Calculated properties

* an In vacancy near the interface of Al2O3 on In-terminated InP(001), 1.2 Å into the InP from interface 1, the upper cation-terminated (001) face of InP against Al2O3, at a site bonded to 2 O + 2 P: r²SCAN (remark: one site in one model; the defect moves or rebonds away from this site; includes a wider rearrangement of the stack; not converged with the cell's size; a charge may be bound only by the small cell; the same calculation in HSE06 missed its lab check) trap energy E_T − E_V for the +3/+1 transition, with respect to the InP valence band 0.15 eV